Calculated properties

compound & space group & system & theory & remark & result & experiment \\
\hline
FeNi$_2$B & Pnma & - & SOGGA & - & magnetic moment 0.69 Bohr magnetons per atom & - \\
CH$_7$N$_7$O$_4$ & Pc & - & EV93 & doubtful & harmonic average of the effective mass of holes over crystal directions 5.388 m_e & - \\
common salt (NaCl) & R3m & (11-20) biaxial strain, ε = +3% & HSE06+BSE & - & lowest direct exciton binding energy 1.401 eV; optical gap (lowest bright exciton) 4.764 eV; 589 nm refractive index with excitonic contributions included 1.615 & unstrained NaCl (Fm-3m): exciton binding energy = 0.8 eV (298 K, optical absorption); unstrained NaCl (phase not stated): refractive index = 1.544 (single crystal, typical value) \\
In4Ga2Te3Se3 & P3m1 & at 8 GPa & HSE06+D3 & - & calculated energy gap 0.80 eV & - \\
Mn$_2$Pt$_3$Ni$_3$ & Cm & - & DFT (PBEsol) & not the ground state & DOS near E$_F$ (about ±0.2 eV) 1.404 states/eV per atom; spin polarization ratio near the Fermi energy 5.81 %; highest spin magnetic moment among all atomic sites 2.849 μ_B & - \\
FeAlSn & I4mm & +1.5% biaxial strain in the (001) plane & LAK & - & DOS near E$_F$ (about ±0.2 eV) 0.521 states/eV per atom; ⟨v$_F$⟩ 6.132 10⁵ m/s; spin polarization ratio near the Fermi energy -23.18 %; highest spin magnetic moment among all atomic sites 2.699 μ_B & - \\
Hf$_2$InGe & P4/mmm & - & DFT (PBEsol) & - & reflectance R at λ = 589 nm 65.64 %; refractive index at a wavelength of 589 nm 2.999; k at 589 nm 4.349; refractive index at a wavelength of 193 nm 1.502; k at 193 nm 2.674 & - \\
BaCa2MgSi2O8 & P-3m1 & - & DFT (PBEsol) & - & calculated direct gap E$_g$,dir 4.782 eV & - \\